Crystal & Space group & System & Theory & Lowest optical phonon at the zone centre (negative if imaginary) [cm⁻¹] \\
\hline
TiNiCuAl & P6_3mc & - & PET-OMat-S (machine-learned potential) & 100.0 \\
ZnO (zinc monoxide) & P6_3mc & +0.5% biaxial strain in the (11-20) plane & HSE06 & 32.26 \\